Computed values

Formula & Symmetry & Method & Result \\
\hline
Zr2O(PO4)2 & Cmce & r2SCAN & specific heat at constant volume at 298 K 0.553 kJ/(kg K) \\
LuNiAl$_{2}$ & Cmcm & r2SCAN & √⟨u_a²⟩ of Al at 298 K 0.075 Å; rms displacement of Al along the b axis at 298 K 0.087 Å; root-mean-square displacement of aluminum along the c axis at 298 K 0.070 Å \\